Computed values

formula, system, functional, remark, result
a-Si3N4 with 4.3 NH2/nm² and 4.3 NH/nm², "surface N atom (bonded to 2 H and Si, and to Si of the adsorbate; 0.9 Å below the adsorbate-free surface's top heavy atom) beside intact adsorbed SiH2Cl2, coverage 0.86 × 10¹⁴ cm⁻²", r²SCAN ΔSCF on r²SCAN+rVV10 geometries, "its lab check passed, but had no case like this; one small patch, and a learned potential made the glass; the surface is metastable, as it has a lower form", binding energy Eb of the nitrogen 1s level with respect to the vacuum level of the surface without adsorbates (calibrated to one measured line) 403.31 eV; XPS chemical shift of N 1s from the substrate component 2.29 eV; N 1s BE shift from the substrate line (initial-state part only) 1.73 eV; final-state contribution to the N 1s core-level shift relative to the substrate peak 0.56 eV
hydroxylated m-HfO2(-111) with terminal and bridging OH coverages of 2.3 and 2.3 nm⁻², "N atom (bonded to 2 C and Zr; accepting an H bond from O; one of 2 alike) of intact adsorbed ZrCp(NMe2)3, coverage 0.76 × 10¹⁴ cm⁻²", PBEsol ΔSCF on r²SCAN+rVV10 geometries, "its lab check passed, but had no case like this", binding energy Eb of the nitrogen 1s level with respect to the vacuum level of the surface without adsorbates (calibrated to one measured line) 403.27 eV
(101) face of alpha-cristobalite SiO2 carrying 4.9 hydroxyls per square nanometre as single silanols, "N atom (in C9H23HfN3; bonded to 2 C and Hf; accepting an H bond from O; one of 2 alike) of the adsorbed product of the step O-Hf(NEtMe)3* + H → O-Hf(NEtMe)2(NMeCHMe)* + H2 (earlier: Hf(NEtMe)4 binds at O-H and loses NEtMe as HNEtMe), coverage 0.61 × 10¹⁴ cm⁻²", PBEsol ΔSCF on r²SCAN+rVV10 geometries, "its lab check passed, but had no case like this; the product may have lower forms", binding energy Eb of the nitrogen 1s level with respect to the vacuum level of the surface without adsorbates (calibrated to one measured line) 403.24 eV
clean α-Al2O3(0001), "N atom (in C2H6N; bonded to 2 C, and to Al of the surface) of reacted Ta(NMe2)5 (split into C8H24N4Ta (on Al and O) and C2H6N (on Al)), coverage 0.73 × 10¹⁴ cm⁻²", PBEsol ΔSCF on r²SCAN+rVV10 geometries, "its lab check passed, but had no case like this; other products may be lower", binding energy Eb of the nitrogen 1s level with respect to the vacuum level of the surface without adsorbates (calibrated to one measured line) 402.23 eV
"ZrO2(-111) (monoclinic, clean surface)", "N atom (bonded to 2 C and Si, and to Zr of the surface) of intact adsorbed SiMe3(NMe2), coverage 0.75 × 10¹⁴ cm⁻²", HSE06 ΔSCF on r²SCAN+rVV10 geometries, "its lab check passed, but had no case like this", binding energy Eb of the nitrogen 1s level with respect to the vacuum level of the surface without adsorbates (calibrated to one measured line) 404.29 eV
"bare, unpassivated (100) TiN", "surface N atom (bonded to 5 Ti, and to B of the adsorbate; 0.1 Å above the adsorbate-free surface's top heavy atom) beside intact adsorbed BF3, coverage 0.86 × 10¹⁴ cm⁻²", RPBE ΔSCF on r²SCAN+rVV10 geometries, "its lab check passed, but had no case like this", "N 1s core-level binding energy (CLBE, Fermi-level reference, aligned to one measured peak) 397.24 eV; XPS chemical shift of N 1s from the substrate component 0.02 eV"
clean CoSi2(111) surface with Si–Co–Si trilayer termination, "N atom (bonded to 2 C and Si) of intact adsorbed SiH(NMe2)3, coverage 0.91 × 10¹⁴ cm⁻²", PBEsol ΔSCF on r²SCAN+rVV10 geometries, "its lab check passed, but had no case like this; at best metastable, as a reacted form is lower; the hole is probably overscreened in this small cell; a charge-transfer final state, so the main line may lie higher", "N 1s core-level binding energy (CLBE, Fermi-level reference, aligned to one measured peak) 400.14 eV"
AlN (10-10) face with all top aluminum sites singly occupied by NH2 and all top nitrogen sites singly occupied by hydrogen, "N atom (in C2H7AlN; bonded to 2 H and Al; accepting 2 H bonds from N, donating an H bond to N) of the adsorbed product of the step N-AlEt2* + NH3 → N-AlEt(NH2)* + C2H6 (earlier: AlEt3 monomer binds at N-H and loses Et as C2H6), coverage 1.08 × 10¹⁴ cm⁻²", r²SCAN ΔSCF on r²SCAN+rVV10 geometries, "its lab check passed, but had no case like this; the product may have lower forms", binding energy Eb of the nitrogen 1s level with respect to the vacuum level of the surface without adsorbates (calibrated to one measured line) 401.69 eV; XPS chemical shift of N 1s from the substrate component 0.82 eV; N 1s BE shift from the substrate line (initial-state part only) -0.24 eV; final-state contribution to the N 1s core-level shift relative to the substrate peak 1.06 eV